[r2SCAN] monoclinic ThB₂O₅ [#15]: Wulff shape elongation = 1.1, flatness of the Wulff polyhedron = 1.25, fraction of the Wulff shape covered by the predominant {hkl} family = 32 %, ⟨γ⟩_Wulff = 0.74 J m⁻², E_f of a 5 nm nanoparticle = -3.095 eV per atom, sphericity of the Wulff shape = 0.85
[r2SCAN] RbPd4Se2 [Cmmm]: theoretical density = 7.40 g/cm³, decomposition energy (negative if stable) = 39 meV per atom, total DOS at the Fermi energy = 0.72 per eV per atom
[r2SCAN] orthorhombic manganese ruthenium arsenide (MnRuAs₂) [#26]: mean atomic volume = 15.6 Å³/atom
[r2SCAN] Ni3RuSi2 [Pmc21], (102) surface (remark: on the RuSi side of (102), with the saddle 0.80 eV below the gas): dissociative adsorption barrier of gas-phase H₂S (r2SCAN) = 0.00 eV
[r2SCAN] tetragonal Mg₂OSe [#122]: incompressibility = 78 GPa
[r2SCAN+rVV10] TaV2Te6 [C2/m]: Wulff shape elongation = 1.07, flatness of the Wulff polyhedron = 2.34, fraction of the Wulff shape covered by the predominant {hkl} family = 50 %, ⟨γ⟩_Wulff = 0.39 J m⁻², E_f of a 5 nm nanoparticle = -0.352 eV per atom, sphericity of the Wulff shape = 0.80
[r2SCAN+rVV10] NiAs-type PtSb [#194]: modulus of rigidity = 36 GPa, Young modulus = 99 GPa
[HSE06] hexagonal Al₃BC [#194]: computed lowest direct bandgap = 2.35 eV, theoretical density = 2.86 g/cm³, decomposition energy (negative if stable) = 7 meV per atom
[G0W0 with spin-orbit coupling] MgHg3Te4 [P-43m]: computed bandgap = 0.56 eV
[r2SCAN+rVV10] rhombohedral Sc₄SiS₂ [#166]: ⟨γ⟩_Wulff = 0.89 J m⁻², fraction of the Wulff shape covered by the predominant {hkl} family = 68 %, flatness of the Wulff polyhedron = 1, Wulff shape elongation = 1.11, sphericity of the Wulff shape = 0.83, E_f of a 5 nm nanoparticle = -1.224 eV per atom
[HSE06] orthorhombic cesium hafnium sulfide (Cs₂HfS₃) [#63]: computed bandgap = 2.98 eV
[RPBE] (110) cubic Cu₃AsS₄ surface [#215]: oxygen adsorption energy calculated with the RPBE functional = 1.82 eV, E_ads of OOH (RPBE) = 4.07 eV, ΔE_O* − ΔE_OOH* from RPBE = -2.25 eV
[r2SCAN] tetragonal manganese aluminum germanide (Mn₃Al₂Ge) [#123]: mean formation energy of a set of vacancies = 0.79 eV
[RPBE] (111) cubic Mn-Fe compound Mn₇Fe surface [#225], slab: large (remark: relaxed again into space group I4/mmm, with a volume 12% smaller than its try's): nitrogen adsorption energy calculated with the RPBE functional = -1.43 eV
[r2SCAN] tetragonal zinc zirconium nitride (ZnZrN₂) [#122]: computed lowest direct bandgap = 2.79 eV
[r2SCAN+U] triclinic copper magnesium oxide (Cu₂₃MgO₂₄) [#2]: theoretical density = 6.23 g/cm³, decomposition energy (negative if stable) = 18 meV per atom